Q: What does r²SCAN give for monoclinic Br1 Nb1 O8 Pb2 Se2 (P2_1)?
A: The Se 4p orbital occupancy per atom is 2.1, the centroid of the occupied Se 4p PDOS (E_VBM = 0) is -5.03 eV, the Br 4p orbital occupancy per atom is 5.4, the centroid of the occupied Br 4p PDOS (E_VBM = 0) is -1.26 eV, the O 2p orbital occupancy per atom is 4.8 and the centroid of the occupied O 2p PDOS (E_VBM = 0) is -2.88 eV.

Q: What does r2SCAN+rVV10 give for tetragonal cesium magnesium tin sulfide (Cs2MgSnS4) (I-4)?
A: The Cs 5p orbital occupancy per atom is 6.0, the centroid of the occupied Cs 5p PDOS (E_VBM = 0) is -7.16 eV, the Sn 5s orbital occupancy per atom is 1.1, the centroid of the occupied Sn 5s PDOS (E_VBM = 0) is -7.69 eV, the Sn 5p orbital occupancy per atom is 2.0 and the S 3p orbital occupancy per atom is 5.1.

Q: What does r²SCAN give for cubic Nb6IrGa intermetallic (Pm-3)?
A: The Ga 4p orbital occupancy per atom is 2.3 and the E_F-referenced center of mass of the occupied Ga 4p partial DOS is -3.00 eV.

Q: What does r2SCAN+rVV10 give for rhombohedral potassium samarium telluride (KSmTe2) (R-3m)?
A: The K 3p orbital occupancy per atom is 6.0, the centroid of the occupied K 3p PDOS (E_VBM = 0) is -13.70 eV, the Sm 5d orbital occupancy per atom is 1.9, the Te 5s orbital occupancy per atom is 1.7, the centroid of the occupied Te 5s PDOS (E_VBM = 0) is -10.05 eV and the Te 5p orbital occupancy per atom is 4.8.

Task: estimate the r²SCAN result for monoclinic As1 At1 Mn1 O2 (P2_1/m).
Answer: O 2p orbital occupancy per atom 4.9, centroid of the occupied O 2p PDOS (E_VBM = 0) -5.08 eV, At 6p orbital occupancy per atom 5.4 and centroid of the occupied At 6p PDOS (E_VBM = 0) -2.17 eV

Q: What does r²SCAN give for BiO2 (I41/amd)?
A: The Bi 6s orbital occupancy per atom is 1.5, the E_F-referenced center of mass of the occupied Bi 6s partial DOS is -9.25 eV, the Bi 6p orbital occupancy per atom is 1.2, the E_F-referenced center of mass of the occupied Bi 6p partial DOS is -4.90 eV, the O 2p orbital occupancy per atom is 4.9 and the E_F-referenced center of mass of the occupied O 2p partial DOS is -3.48 eV.

Q: What does r²SCAN give for Ca3Pa2PuP6 (C2/m)?
A: The Pa 6d orbital occupancy per atom is 3.0, the Pa 5f orbital occupancy per atom is 1.6, the E_F-referenced center of mass of the occupied Pa 5f partial DOS is -1.85 eV, the Pu 6d orbital occupancy per atom is 2.3, the Pu 5f orbital occupancy per atom is 5.3 and the E_F-referenced center of mass of the occupied Pu 5f partial DOS is -1.23 eV.

Q: What does r2SCAN+rVV10 give for C8H14N4O6P2 (P-1)?
A: The C 2p orbital occupancy per atom is 2.9, the centroid of the occupied C 2p PDOS (E_VBM = 0) is -4.44 eV, the H 1s orbital occupancy per atom is 0.6, the centroid of the occupied H 1s PDOS (E_VBM = 0) is -6.04 eV, the P 3p orbital occupancy per atom is 1.3 and the centroid of the occupied P 3p PDOS (E_VBM = 0) is -5.15 eV.

Q: What does r²SCAN give for tetragonal CrMn3Ir12 intermetallic (P4/mmm)?
A: The Cr 3d orbital occupancy per atom is 5.0, the E_F-referenced center of mass of the occupied Cr 3d partial DOS is -2.57 eV, the Mn 3d orbital occupancy per atom is 5.6, the E_F-referenced center of mass of the occupied Mn 3d partial DOS is -2.90 eV, the Ir 5d orbital occupancy per atom is 7.9 and the E_F-referenced center of mass of the occupied Ir 5d partial DOS is -3.59 eV.

Q: What does r²SCAN give for Sc6BTe5 (C2/m)?
A: The Sc 3d orbital occupancy per atom is 1.8, the E_F-referenced center of mass of the occupied Sc 3d partial DOS is -2.47 eV, the B 2p orbital occupancy per atom is 2.9, the E_F-referenced center of mass of the occupied B 2p partial DOS is -1.77 eV, the Te 5s orbital occupancy per atom is 1.7 and the E_F-referenced center of mass of the occupied Te 5s partial DOS is -12.23 eV.

Task: estimate the r²SCAN result for hexagonal Al1 B1 F2 O3 Ra1 (P-62c).
Answer: F 2p orbital occupancy per atom 5.7 and centroid of the occupied F 2p PDOS (E_VBM = 0) -2.74 eV

Q: What does r²SCAN give for cubic YCuAuIn intermetallic (F-43m)?
A: The Y 4d orbital occupancy per atom is 2.4, the E_F-referenced center of mass of the occupied Y 4d partial DOS is -2.62 eV, the Cu 3d orbital occupancy per atom is 9.8, the E_F-referenced center of mass of the occupied Cu 3d partial DOS is -2.85 eV, the Au 5d orbital occupancy per atom is 9.6 and the E_F-referenced center of mass of the occupied Au 5d partial DOS is -5.06 eV.

Task: estimate the r²SCAN result for tetragonal palladium thallium phosphide (Pd5TlP) (P4/mmm).
Answer: P 3p orbital occupancy per atom 3.5 and E_F-referenced center of mass of the occupied P 3p partial DOS -5.34 eV

Q: What does r²SCAN give for chalcopyrite ZnSiN2?
A: The Zn 3d orbital occupancy per atom is 10, the centroid of the occupied Zn 3d PDOS (E_VBM = 0) is -5.10 eV, the Si 3p orbital occupancy per atom is 1.1, the centroid of the occupied Si 3p PDOS (E_VBM = 0) is -4.77 eV, the N 2p orbital occupancy per atom is 4.7 and the centroid of the occupied N 2p PDOS (E_VBM = 0) is -3.15 eV.

Task: estimate the r²SCAN result for TlAgMgF6 (P42nm).
Answer: Tl 6s orbital occupancy per atom 0.6, centroid of the occupied Tl 6s PDOS (E_VBM = 0) -7.24 eV, Tl 6p orbital occupancy per atom 0.5, centroid of the occupied Tl 6p PDOS (E_VBM = 0) -5.07 eV, Ag 4d orbital occupancy per atom 9.9 and centroid of the occupied Ag 4d PDOS (E_VBM = 0) -0.81 eV

Task: estimate the r²SCAN result for BaOsTeO6 (P312).
Answer: Ba 5p orbital occupancy per atom 5.9, centroid of the occupied Ba 5p PDOS (E_VBM = 0) -12.70 eV, Os 5d orbital occupancy per atom 5.5, centroid of the occupied Os 5d PDOS (E_VBM = 0) -4.15 eV, Te 5s orbital occupancy per atom 0.9 and centroid of the occupied Te 5s PDOS (E_VBM = 0) -10.75 eV

Q: What does r2SCAN+U give for tetragonal chromium vanadium oxide (Cr2VO5) (I4_1/amd)?
A: The Cr 3d orbital occupancy per atom is 4.1, the centroid of the occupied Cr 3d PDOS (E_VBM = 0) is -3.49 eV, the V 3d orbital occupancy per atom is 3.0, the centroid of the occupied V 3d PDOS (E_VBM = 0) is -4.52 eV, the O 2p orbital occupancy per atom is 4.9 and the centroid of the occupied O 2p PDOS (E_VBM = 0) is -4.94 eV.

Task: estimate the r²SCAN result for hexagonal Nb2ZnAl3 intermetallic (P6_3/mmc).
Answer: Nb 4d orbital occupancy per atom 4.5, E_F-referenced center of mass of the occupied Nb 4d partial DOS -2.20 eV, Zn 3d orbital occupancy per atom 9.9, E_F-referenced center of mass of the occupied Zn 3d partial DOS -8.35 eV, Al 3p orbital occupancy per atom 2.5 and E_F-referenced center of mass of the occupied Al 3p partial DOS -4.23 eV

Q: What does r²SCAN give for orthorhombic NdMn6Sn6 intermetallic (Immm)?
A: The Nd 5d orbital occupancy per atom is 2.6, the E_F-referenced center of mass of the occupied Nd 5d partial DOS is -2.47 eV, the Mn 3d orbital occupancy per atom is 5.7, the E_F-referenced center of mass of the occupied Mn 3d partial DOS is -2.98 eV, the Sn 5s orbital occupancy per atom is 1.5 and the E_F-referenced center of mass of the occupied Sn 5s partial DOS is -7.69 eV.

Q: What does r²SCAN give for Ca2Rh3IrSi4 (P-4m2)?
A: The Rh 4d orbital occupancy per atom is 8.5, the E_F-referenced center of mass of the occupied Rh 4d partial DOS is -3.25 eV, the Ir 5d orbital occupancy per atom is 8.2, the E_F-referenced center of mass of the occupied Ir 5d partial DOS is -3.54 eV, the Si 3p orbital occupancy per atom is 2.9 and the E_F-referenced center of mass of the occupied Si 3p partial DOS is -3.92 eV.

Q: What does r2SCAN+rVV10 give for orthorhombic Ag1 Hg2 N1 O5 (Pnma)?
A: The O 2p orbital occupancy per atom is 4.8 and the centroid of the occupied O 2p PDOS (E_VBM = 0) is -3.97 eV.

Task: estimate the r2SCAN+rVV10 result for C18H16CdN14O2 (P-1).
Answer: N 2p orbital occupancy per atom 3.3, centroid of the occupied N 2p PDOS (E_VBM = 0) -4.22 eV, H 1s orbital occupancy per atom 0.6 and centroid of the occupied H 1s PDOS (E_VBM = 0) -6.36 eV

Q: What does r2SCAN+rVV10 give for triclinic K2 S1 Sb2 Te3 (P1)?
A: The K 3p orbital occupancy per atom is 6.0, the centroid of the occupied K 3p PDOS (E_VBM = 0) is -13.61 eV, the Sb 5s orbital occupancy per atom is 1.8, the centroid of the occupied Sb 5s PDOS (E_VBM = 0) is -8.58 eV, the Sb 5p orbital occupancy per atom is 2.7 and the Te 5s orbital occupancy per atom is 1.8.

Task: estimate the r²SCAN result for cubic palladium platinum selenide (PdPt2Se4) (Fd-3m).
Answer: Pd 4d orbital occupancy per atom 9.2, E_F-referenced center of mass of the occupied Pd 4d partial DOS -2.59 eV, Pt 5d orbital occupancy per atom 8.5, E_F-referenced center of mass of the occupied Pt 5d partial DOS -4.40 eV, Se 4p orbital occupancy per atom 4.3 and E_F-referenced center of mass of the occupied Se 4p partial DOS -4.45 eV